First-principles data

We ran r2SCAN meta-GGA on a (110) slab of TiNb5Ir2 [P-4m2, #115] (outermost layer a half layer of TiNb, subsurface 2 Nb) and found that its half the trace of the surface stress tensor (tensile positive) is 2.3 N/m.

When a (10-10) slab of Pt2Al3 [P-3m1, #164] (outermost layer a half layer of Al, subsurface PtAl) is calculated with r2SCAN meta-GGA, the half the trace of the surface stress tensor (tensile positive) is 0.7 N/m.